an isolated pair of neutral K and Sn atoms, lowest electronic state found, head-on collision, by centre-of-mass energy by scalar-relativistic Hartree-Fock (remark: not checked against measurements) => minimum approach distance at an energy of 1000 eV 0.600 Å, minimum approach distance at an energy of 3000 eV 0.4057 Å
isolated neutral Ni–Rh atom pair, lowest electronic state found, head-on collision, by centre-of-mass energy by scalar-relativistic CCSD(T) (remark: not checked against measurements) => minimum approach distance at an energy of 10 eV 1.464 Å, minimum approach distance at an energy of 30 eV 1.269 Å, minimum approach distance at an energy of 100 eV 1.031 Å, minimum approach distance at an energy of 300 eV 0.812 Å, minimum approach distance at an energy of 1000 eV 0.605 Å, minimum approach distance at an energy of 3000 eV 0.4323 Å
isolated neutral Cs–Pt atom pair, lowest electronic state found, head-on collision, by centre-of-mass energy by scalar-relativistic LDA (remark: not checked against measurements) => minimum approach distance at an energy of 300 eV 1.026 Å, minimum approach distance at an energy of 1000 eV 0.772 Å, minimum approach distance at an energy of 3000 eV 0.569 Å
an isolated pair of neutral Ne and Os atoms, lowest electronic state found, head-on collision, by centre-of-mass energy by scalar-relativistic MP2 (remark: not checked against measurements; lacks spin-orbit coupling, which matters here) => minimum approach distance at an energy of 1 eV 2.130 Å, minimum approach distance at an energy of 3 eV 1.795 Å, minimum approach distance at an energy of 10 eV 1.478 Å, minimum approach distance at an energy of 30 eV 1.218 Å, minimum approach distance at an energy of 100 eV 0.953 Å
an isolated pair of neutral P and Pb atoms, lowest electronic state found, head-on collision, by centre-of-mass energy by scalar-relativistic ωB97M-V (remark: not checked against measurements; lacks spin-orbit coupling, which matters here) => minimum approach distance at an energy of 1 eV 1.849 Å, minimum approach distance at an energy of 3 eV 1.763 Å, minimum approach distance at an energy of 10 eV 1.594 Å, minimum approach distance at an energy of 30 eV 1.371 Å, minimum approach distance at an energy of 100 eV 1.087 Å
isolated neutral Be–Ba atom pair, lowest electronic state found, head-on collision, by centre-of-mass energy by scalar-relativistic LDA (remark: not checked against measurements) => minimum approach distance at an energy of 1 eV 2.118 Å, minimum approach distance at an energy of 3 eV 1.832 Å, minimum approach distance at an energy of 10 eV 1.468 Å, minimum approach distance at an energy of 30 eV 1.172 Å, minimum approach distance at an energy of 100 eV 0.850 Å, minimum approach distance at an energy of 300 eV 0.602 Å
isolated neutral Al–La atom pair, lowest electronic state found, head-on collision, by centre-of-mass energy by scalar-relativistic MP2 (remark: not checked against measurements) => minimum approach distance at an energy of 1000 eV 0.552 Å, minimum approach distance at an energy of 3000 eV 0.3718 Å
isolated neutral S–Y atom pair, lowest electronic state found, head-on collision, by centre-of-mass energy by scalar-relativistic Hartree-Fock (remark: not checked against measurements) => minimum approach distance at an energy of 1 eV 1.817 Å, minimum approach distance at an energy of 3 eV 1.746 Å, minimum approach distance at an energy of 10 eV 1.586 Å, minimum approach distance at an energy of 30 eV 1.349 Å, minimum approach distance at an energy of 100 eV 1.053 Å, minimum approach distance at an energy of 300 eV 0.787 Å
isolated neutral C–Fe atom pair, lowest electronic state found, head-on collision, by centre-of-mass energy by scalar-relativistic Hartree-Fock (remark: not checked against measurements) => minimum approach distance at an energy of 3000 eV 0.2077 Å
isolated neutral Mg–Ca atom pair, lowest electronic state found, head-on collision, by centre-of-mass energy by scalar-relativistic PBE0 (remark: not checked against measurements) => minimum approach distance at an energy of 1 eV 2.667 Å, minimum approach distance at an energy of 3 eV 2.166 Å, minimum approach distance at an energy of 10 eV 1.600 Å, minimum approach distance at an energy of 30 eV 1.251 Å, minimum approach distance at an energy of 100 eV 0.911 Å, minimum approach distance at an energy of 300 eV 0.628 Å
isolated neutral Ge–W atom pair, lowest electronic state found, head-on collision, by centre-of-mass energy by scalar-relativistic r2SCAN (remark: not checked against measurements; lacks spin-orbit coupling, which matters here) => minimum approach distance at an energy of 1 eV 1.839 Å, minimum approach distance at an energy of 3 eV 1.756 Å, minimum approach distance at an energy of 10 eV 1.596 Å, minimum approach distance at an energy of 30 eV 1.388 Å, minimum approach distance at an energy of 100 eV 1.125 Å
an isolated pair of neutral Y and Hg atoms, lowest electronic state found, head-on collision, by centre-of-mass energy by scalar-relativistic CCSD(T) (remark: not checked against measurements; less sure, as one determinant describes the pair poorly) => minimum approach distance at an energy of 1 eV 2.456 Å, minimum approach distance at an energy of 3 eV 2.194 Å
an isolated pair of neutral V and Ga atoms, lowest electronic state found, head-on collision, by centre-of-mass energy by scalar-relativistic CCSD(T) (remark: not checked against measurements) => minimum approach distance at an energy of 3000 eV 0.3697 Å
an isolated pair of neutral Ca and V atoms, lowest electronic state found, head-on collision, by centre-of-mass energy by scalar-relativistic MP2 (remark: not checked against measurements) => minimum approach distance at an energy of 30 eV 1.206 Å, minimum approach distance at an energy of 100 eV 0.928 Å, minimum approach distance at an energy of 300 eV 0.704 Å, minimum approach distance at an energy of 1000 eV 0.4855 Å, minimum approach distance at an energy of 3000 eV 0.3243 Å
isolated neutral P–Pt atom pair, lowest electronic state found, head-on collision, by centre-of-mass energy by scalar-relativistic CCSD(T) (remark: not checked against measurements) => minimum approach distance at an energy of 300 eV 0.821 Å, minimum approach distance at an energy of 1000 eV 0.584 Å
isolated neutral Sc–Ba atom pair, lowest electronic state found, head-on collision, by centre-of-mass energy by scalar-relativistic Hartree-Fock (remark: not checked against measurements) => minimum approach distance at an energy of 3 eV 2.355 Å, minimum approach distance at an energy of 10 eV 1.891 Å, minimum approach distance at an energy of 30 eV 1.538 Å, minimum approach distance at an energy of 100 eV 1.174 Å, minimum approach distance at an energy of 300 eV 0.886 Å, minimum approach distance at an energy of 1000 eV 0.614 Å
an isolated pair of neutral Ru and Pd atoms, lowest electronic state found, head-on collision, by centre-of-mass energy by scalar-relativistic r2SCAN (remark: not checked against measurements) => minimum approach distance at an energy of 1 eV 1.837 Å, minimum approach distance at an energy of 3 eV 1.755 Å, minimum approach distance at an energy of 10 eV 1.591 Å, minimum approach distance at an energy of 30 eV 1.388 Å, minimum approach distance at an energy of 100 eV 1.138 Å, minimum approach distance at an energy of 300 eV 0.915 Å
isolated neutral Sc–Nb atom pair, lowest electronic state found, head-on collision, by centre-of-mass energy by scalar-relativistic LDA (remark: not checked against measurements) => minimum approach distance at an energy of 1000 eV 0.570 Å, minimum approach distance at an energy of 3000 eV 0.3918 Å
isolated neutral N–Au atom pair, lowest electronic state found, head-on collision, by centre-of-mass energy by scalar-relativistic CCSD(T) (remark: not checked against measurements) => minimum approach distance at an energy of 1 eV 1.517 Å, minimum approach distance at an energy of 3 eV 1.438 Å, minimum approach distance at an energy of 10 eV 1.290 Å, minimum approach distance at an energy of 30 eV 1.108 Å, minimum approach distance at an energy of 100 eV 0.880 Å, minimum approach distance at an energy of 300 eV 0.678 Å
isolated neutral Mn–Br atom pair, lowest electronic state found, head-on collision, by centre-of-mass energy by scalar-relativistic LDA (remark: not checked against measurements) => minimum approach distance at an energy of 1 eV 1.674 Å, minimum approach distance at an energy of 3 eV 1.609 Å, minimum approach distance at an energy of 10 eV 1.465 Å, minimum approach distance at an energy of 30 eV 1.269 Å, minimum approach distance at an energy of 100 eV 1.014 Å, minimum approach distance at an energy of 300 eV 0.792 Å
isolated neutral Ne–Y atom pair, lowest electronic state found, head-on collision, by centre-of-mass energy by scalar-relativistic MP2 (remark: not checked against measurements; less sure, as one determinant describes the pair poorly) => minimum approach distance at an energy of 100 eV 0.909 Å
isolated neutral H–La atom pair, lowest electronic state found, head-on collision, by centre-of-mass energy by scalar-relativistic CCSD(T) (remark: not checked against measurements) => minimum approach distance at an energy of 1000 eV 0.2166 Å
isolated neutral Br–Hf atom pair, lowest electronic state found, head-on collision, by centre-of-mass energy by scalar-relativistic PBE0 (remark: not checked against measurements) => minimum approach distance at an energy of 300 eV 0.913 Å, minimum approach distance at an energy of 1000 eV 0.675 Å, minimum approach distance at an energy of 3000 eV 0.4987 Å
an isolated pair of neutral Mn and Ta atoms, lowest electronic state found, head-on collision, by centre-of-mass energy by scalar-relativistic ωB97M-V (remark: not checked against measurements; lacks spin-orbit coupling, which matters here) => minimum approach distance at an energy of 1 eV 1.771 Å, minimum approach distance at an energy of 3 eV 1.603 Å, minimum approach distance at an energy of 10 eV 1.421 Å, minimum approach distance at an energy of 30 eV 1.247 Å, minimum approach distance at an energy of 100 eV 1.033 Å